With HSE, we obtain for Tc on Ti's site in tetragonal SrTiO3 (space group I4/mcm) (charge +1, spin 1, about C1 symmetry, nucleus: Tc with 6 O at 1.89 to 2.01 Å, part of the defect and with the most spin) (remark: transition-metal guests' couplings missed their lab check; some of the distortion may be the host's own; the orbital term is left out, and may be large) a ⁹⁹Tc HFC tensor principal component closest to zero of -198 MHz, a middle-magnitude principal component of the technetium-99 hyperfine interaction of -396 MHz, a largest-magnitude principal value of the ⁹⁹Tc hyperfine tensor of -396 MHz and a core-polarization correction to a$_{iso}$(⁹⁹Tc) of -77.1 MHz.
With DD-PBE0 on HSE06 geometries, we obtain for the complex formed by a P atom occupying a Si lattice site and a Ti atom occupying a Hf lattice site in HfSiO$_{4}$ (hafnium silicate) (space group #141) (charge -2, spin 1/2, about C1 symmetry, nucleus: P with 3 O at 1.56 to 1.59 Å and 1 Si at 2.30 Å, part of the defect, 2.95 Å from the atom with the most spin) a N↑ − N↓ in the atom's Voronoi cell of 0.000 electrons.
With harmonic transition-state theory on RPBE//rev-vdW-DF2, we obtain for the reaction SiH$_{3}$Cl* → SiH$_{3}$* + Cl* on Si-terminated PtSi(011) (axes b < a < c) precovered with 15.8 Si per nm² (cell cross-section 1.58 nm^2) (remark: the search may have missed a lower arrangement of the layer; the reactant is unbound in this method, so this means little) a lg(k$_{fwd}$/s⁻¹) at 200 °C of 6.2, a lg(k$_{fwd}$/s⁻¹) at 300 °C of 7.1 and a lg(k$_{fwd}$/s⁻¹) at 400 °C of 7.7.
With r²SCAN+rVV10 on r²SCAN geometries, we obtain for the recoil ejection of GeCl from the surface of dimerized Si$_{0.5}$Ge$_{0.5}$(100) (2×1) with one Cl adsorbed on every dimer atom (1.22 nm² cell, 0 K, initial velocity along the outward normal given to the whole GeCl unit, which is anchored by 3 Ge-Si bonds and whose Ge sits 2.09 Å below the top atom) (remark: not checked against measurements) an unrelaxed removal energy of neutral GeCl (all atoms fixed) of 5.71 eV.
Calculations on wurtzite GaN alloyed with Mg and Si at 8.33% and 8.33% of the cation sites, respectively ((0001) layer biaxially strained by +2%, one quasi-random Ga$_{40}$Mg$_{4}$Si$_{4}$N$_{48}$ structure, one polar domain) with GGA-PBEsol (remark: the same calculation in r2SCAN+rVV10 missed its lab check) yield a clamped-film piezoelectric coefficient d$_{33}$,f along the film normal of 3.31 pm/V.
With HSE06 on r²SCAN geometries, we obtain for an O atom (bonded to 2 In and 2 Zn at 1.90 to 2.18 Å) in indium zinc oxide (amorphous, 1 In per 2 Zn) (defect-free quenched configuration #7) (remark: such values missed their lab check; a learned potential made the glass) a C_Q (e²qQ/h) of ¹⁷O of 1.75 MHz.
With HSE06 at r²SCAN's lattice, we obtain for the complex formed by a Sc atom occupying a Mg lattice site and the H interstitial in B1 magnesium oxide (q = 0, C3v) a length of the defect's H-Sc bond of 1.723 Å.
With r²SCAN on HSE06 geometries, we obtain for the complex formed by a Ta atom occupying a Hf lattice site and an Y atom occupying a Zr lattice site in ordered Hf$_{0.5}$Zr$_{0.5}$O$_{2}$ (space group #7) (polar orthorhombic phase, Hf and Zr in alternate (001) planes, charge +1, spin 1/2, about C1 symmetry, nucleus: Hf with 7 O at 2.09 to 2.26 Å, 2.11 Å from the atom with the most spin) (remark: a lower, rearranged state exists; the isotropic part lacks core polarization) a ¹⁷⁷Hf isotropic hyperfine parameter a$_{iso}$ of -18.3 MHz and an axial part (A∥ − A$_{iso}$)/2 of the ¹⁷⁷Hf hyperfine tensor of -0.55 MHz.